When an O atom (neighbours Ga at 1.83 Å (which has 4 O), Zn at 1.86 Å (3 O), Ga at 1.92 Å (3 O); 2.27 Å from the defect) at an O vacancy (charge 0; the missing O was bonded to 1 In, 1 Ga and 1 Zn; nearest metals Ga at 1.5 Å, In at 1.9 Å, Zn at 2.2 Å, Ga at 3.3 Å and Ga at 3.4 Å) in amorphous InGaZnO4 of low density (4.75 g/cm³) is calculated with HSE06 on r2SCAN geometries (remark: such values missed their lab check; a learned potential made the glass), the quadrupole coupling C_Q of ¹⁷O is 3.94 MHz and the field-gradient asymmetry η is 0.73.